r2SCAN meta-GGA predicts that monoclinic BiNiZr2 (P2_1/m, No. 11) has a states at Fermi level with spin-orbit coupling of 0.67 per eV per atom.
r2SCAN meta-GGA gives Ir2Zn5Ga (Immm) a states at Fermi level with spin-orbit coupling of 0.28 per eV per atom.
r2SCAN meta-GGA gives tetragonal Zn3HfSc2 (P4/mmm, No. 123) a states at Fermi level with spin-orbit coupling of 0.66 per eV per atom and a cohesive energy with spin-orbit coupling of 3.42 eV/atom.
r2SCAN meta-GGA predicts that orthorhombic In2AuNa (Cmcm, No. 63) has a states at Fermi level with spin-orbit coupling of 0.30 per eV per atom.
r²SCAN+rVV10 gives tetragonal AuRhBaSb2 (P4/nmm, No. 129) a states at Fermi level with spin-orbit coupling of 0.40 per eV per atom.
r2SCAN meta-GGA predicts that Ta5Ga3B (P63/mcm) has a states at Fermi level with spin-orbit coupling of 0.25 per eV per atom.
r2SCAN meta-GGA predicts that Mn2NiIr (I-4m2) has a states at Fermi level with spin-orbit coupling of 0.55 per eV per atom and a cohesive energy with spin-orbit coupling of 4.65 eV/atom.
r2SCAN meta-GGA predicts that Pd3Au2In2 (R-3m) has a states at Fermi level with spin-orbit coupling of 0.32 per eV per atom.
r2SCAN meta-GGA gives orthorhombic Ir5CrMo2 (Amm2, No. 38) a states at Fermi level with spin-orbit coupling of 0.63 per eV per atom.
r2SCAN meta-GGA predicts that tetragonal SnPd15Fe4 (P4/mmm, No. 123) has a states at Fermi level with spin-orbit coupling of 0.41 per eV per atom.
r2SCAN meta-GGA gives monoclinic Ni4Ti2HfAs4 (Pm, No. 6) a states at Fermi level with spin-orbit coupling of 0.23 per eV per atom.
r2SCAN meta-GGA gives Ag3AuIn8 (Pm-3m) a states at Fermi level with spin-orbit coupling of 0.33 per eV per atom.
r2SCAN meta-GGA predicts that tetragonal GaIr4MgSc2 (P4/mmm, No. 123) has a states at Fermi level with spin-orbit coupling of 0.28 per eV per atom.
r2SCAN meta-GGA gives BaMg2Ag2Sn2 (R-3m) a states at Fermi level with spin-orbit coupling of 0.28 per eV per atom.
r2SCAN meta-GGA predicts that RhIr2Al4 (R-3m) has a states at Fermi level with spin-orbit coupling of 0.42 per eV per atom and a cohesive energy with spin-orbit coupling of 5.59 eV/atom.
r2SCAN meta-GGA gives tetragonal Ga2Nb2Ta (P4/mbm, No. 127) a states at Fermi level with spin-orbit coupling of 0.36 per eV per atom.